Within LDA on r2SCAN+rVV10 geometries, a vacuum-separated HfO2 (011) slab containing 5 cation planes and constructed from the antipolar orthorhombic structure (space group Pbca) (indices defined for lattice constants 10.0, 5.2, 5.0 Å, nothing adsorbed) (remark: not checked against measurements) is found to have a total energy of the corresponding bulk phase relative to the bulk m-phase (P21/c) of 28.9 meV per cation.

Within LDA on r2SCAN+rVV10 geometries, an isolated slab with 6 metal-atom layers built from bulk P42/nmc Hf0.5Zr0.5O2 in the (110) orientation (orientation referred to a 3.6 Å × 3.6 Å × 5.2 Å cell, cation planes alternately Hf and Zr, 2 surface O per 26 Å² on each face replaced with 2 F apiece) (remark: not checked against measurements) is found to have a total energy of the corresponding bulk phase relative to the bulk m-phase (P21/c) of 84.7 meV per cation.

a c-ZrO2 (111) slab in vacuum (Fm-3m, 3 cation layers) (bare slab, symmetry preserved) was studied in LDA on r2SCAN+rVV10 geometries (remark: not checked against measurements), where its total energy of the corresponding bulk phase relative to the bulk m-phase (P21/c) equals 94.9 meV per cation.